Q: What does HSE give for zirconium replacing hafnium complexed with tantalum replacing hafnium in m-HfO$_{2}$ (charge 0, spin 1/2, about C1 symmetry, nucleus: Hf with 7 O at 2.05 to 2.25 Å, 4.04 Å from the atom with the most spin) (remark: hardly checked against measurements for such a metal; the isotropic part lacks core polarization)?
A: The ¹⁷⁷Hf A-tensor eigenvalue of smallest magnitude is 5.62 MHz, the ¹⁷⁷Hf principal hyperfine coupling constant (middle by magnitude) is 5.95 MHz and the ¹⁷⁷Hf principal hyperfine coupling constant (largest in magnitude) is 7.39 MHz.